Calculated properties

Q: What does DFT-HSE06 give for Cs2FeBr4 (P-1)?
A: The largest unsigned sphere-projected magnetic moment among iron sites is 3.53 Bohr magnetons.

Task: estimate the DFT-HSE06 result for BaCoF5 (C2/m).
Answer: largest unsigned sphere-projected magnetic moment among cobalt sites 3.14 Bohr magnetons and largest unsigned sphere-projected magnetic moment among fluorine sites 0.15 Bohr magnetons

Q: What does DFT-HSE06 give for CaMnSnBr6 (P-31c)?
A: The largest unsigned sphere-projected magnetic moment among manganese sites is 4.56 Bohr magnetons.

Q: What does DFT-HSE06 give for ZnCo3O7 (R-3)?
A: The largest unsigned sphere-projected magnetic moment among cobalt sites is 0.95 Bohr magnetons.

Task: estimate the DFT-HSE06 result for C12H8Br2CuN2O5 (P-1).
Answer: largest unsigned sphere-projected magnetic moment among copper sites 0.76 Bohr magnetons

Q: What does DFT-HSE06 give for SrCuO2(O2) (P-1)?
A: The largest unsigned sphere-projected magnetic moment among oxygen sites is 0.34 Bohr magnetons.

Task: estimate the DFT-HSE06 result for Rb4NaCe3O8 (R-3m).
Answer: largest unsigned sphere-projected magnetic moment among cerium sites 0.81 Bohr magnetons

Q: What does DFT-HSE06 give for MnTiGeO6 (P42nm)?
A: The largest unsigned sphere-projected magnetic moment among manganese sites is 2.63 Bohr magnetons.

Q: What does DFT-HSE06 give for Ni2Se3O8 (C2/c)?
A: The largest unsigned sphere-projected magnetic moment among nickel sites is 1.72 Bohr magnetons.

Task: estimate the DFT-HSE06 result for KTP-type KVO(PO4).
Answer: largest unsigned sphere-projected magnetic moment among vanadium sites 0.76 Bohr magnetons

Task: estimate the DFT-HSE06 result for V6O13 (Fmmm).
Answer: largest unsigned sphere-projected magnetic moment among vanadium sites 0.82 Bohr magnetons and largest unsigned sphere-projected magnetic moment among oxygen sites 0.23 Bohr magnetons

Q: What does DFT-HSE06 give for Eu2PuMoO6 (C2/m)?
A: The largest unsigned sphere-projected magnetic moment among europium sites is 6.54 Bohr magnetons, the largest unsigned sphere-projected magnetic moment among plutonium sites is 3.68 Bohr magnetons and the largest unsigned sphere-projected magnetic moment among molybdenum sites is 1.43 Bohr magnetons.

Q: What does DFT-HSE06 give for K3MnIn3Br8 (R-3m)?
A: The largest unsigned sphere-projected magnetic moment among manganese sites is 4.60 Bohr magnetons.

Q: What does DFT-HSE06 give for MnIn2I8 (C2/m)?
A: The largest unsigned sphere-projected magnetic moment among manganese sites is 4.63 Bohr magnetons.

Task: estimate the DFT-HSE06 result for Zr11VO24 (Pmm2).
Answer: largest unsigned sphere-projected magnetic moment among vanadium sites 0.78 Bohr magnetons

Q: What does DFT-HSE06 give for MgMn2O4 (I41/a)?
A: The largest unsigned sphere-projected magnetic moment among manganese sites is 3.32 Bohr magnetons.